First-principles data

formula  space group  system  theory  result
Ag5 Cl1 I1 P1 S4  Pm  -  PET-MAD-S 1.6 (machine-learned potential)  mixing enthalpy with respect to Amm2 Ag₅PS₄I₂ and Amm2 Ag₅PS₄Cl₂ -3.997 meV atom⁻¹
Bi2Sb2Se3Te3  Cm  neutral Te vacancy (site 3 of 3), 30-atom cell, from the pure elements  PET-MAD-S 1.6+D3(BJ) (machine-learned potential)  energy of formation 1.94 eV
Mg4 O8 Si1 Sn1  F4̄3m  -  r²SCAN  volume 10.4 Å3/atom
PtSb2  P-3m1  (10-10) surface, 13.8 Å film  optB88-vdW  electronic density of states near the Fermi level (within about 0.2 eV) 0.497 states/eV per atom